Simulation summary

double perovskite Ba2MgWO6 in Fm-3m, (100) surface, ending in O over 2 Ba, from the bulk band edges by HSE → electron affinity χ 0.56 eV
Al4TiO8 in C2/m, (20-1) surface plane, O-terminated, with Al beneath, from the bulk band edges by HSE → electron affinity χ 5.89 eV
PbBiVO5 in C2/m, (110) surface plane, Bi-terminated, with O beneath, from the bulk band edges by HSE → electron affinity χ 2.16 eV
Ca3Al2N4 in P2_1/c, (001) surface plane, N-terminated, with Ca beneath, from the bulk band edges by HSE → electron affinity χ 0.44 eV
MnGa2F6 in C2/c, (110) surface plane, MnF-terminated, with 2 F beneath, from the bulk band edges by HSE → electron affinity χ 1.66 eV
AgAlTeSe in Cc, (110) surface plane, Ag-terminated, with Te beneath, from the bulk band edges by HSE → electron affinity χ 3.62 eV
Zn2MoO4(SeO3) in P2_1, (001) surface plane, ZnO-terminated, with O beneath, from the bulk band edges by HSE → electron affinity χ 3.40 eV
cesium thiocyanate in Pnma, (100) surface plane, S-terminated, with C (out of CsC), N, Cs (out of CsC) and S beneath, from the bulk band edges by HSE → electron affinity χ 2.23 eV
Rb2Ag(SCN)3 in P21/c, (110) surface, ending in Rb over N and N, from the bulk band edges by HSE → electron affinity χ 1.31 eV
La2SnO5 in Pnma, (100) surface plane, terminated by 2 O, with LaSnO beneath, from the bulk band edges by r²SCAN → electron affinity χ 1.78 eV
Na3SbO3 in I-43m, (110) surface, ending in Na over O and Sb, from the bulk band edges by HSE → electron affinity χ 0.77 eV
Zr2Pt2GaBi in I-42d, (001) surface plane, terminated by 2 Pt, with Zr2GaBi beneath, from the bulk band edges by r²SCAN → electron affinity χ 3.83 eV
ZnScInS4 in Imma, (011) surface, ending in half a plane of In over Zn, from the bulk band edges by r²SCAN → electron affinity χ 3.87 eV
TiTa3O6 in R-3, (10-11) surface, ending in O over O and Ta, from the bulk band edges by HSE → electron affinity χ 3.47 eV
MnVSbO6 in Pbcn, (010) surface plane, terminated by 2 O, with Mn beneath, from the bulk band edges by HSE → electron affinity χ 4.10 eV
yttrium orthoaluminate in Pnma, (100) surface plane, terminated by 2 O, with Y beneath, from the bulk band edges by HSE → electron affinity χ 0.42 eV
BaSrLaBiO6 in P-1, (001) surface plane, terminated by 2 O, with LaBi beneath, from the bulk band edges by r²SCAN → electron affinity χ 2.78 eV
C8H6Br2Cl2CuN4 in P2_1/c, (100) surface plane, Br-terminated, with Cl beneath, from the bulk band edges by HSE → electron affinity χ 4.47 eV
K2SbF5 in Cmcm, (130) surface, ending in 2 F over KSb, from the bulk band edges by HSE → electron affinity χ 0.82 eV
AgTa2F12 in P-1, (100) surface plane, F-terminated, with 2 F beneath, from the bulk band edges by HSE → electron affinity χ 7.79 eV
Mg3HgSe4 in P-43m, (100) surface, ending in Mg (out of MgHg) over 2 Se, from the bulk band edges by r²SCAN+rVV10 → electron affinity χ 4.02 eV
Ba4InNbO8 in Cmmm, (111) surface plane, O-terminated, with 2 Ba beneath, from the bulk band edges by r²SCAN → electron affinity χ 0.38 eV
CrAsO4 in Imma, (100) surface, ending in O (out of 3 O) over CrAsO2, from the bulk band edges by r²SCAN+U → electron affinity χ 5.53 eV
type-II clathrate germanium, (110) surface plane, terminated by 2 Ge, with 3 Ge beneath, from the bulk band edges by r²SCAN → electron affinity χ 4.26 eV; vs expt.: Ge (cubic, Fd-3m): electron affinity = 4 eV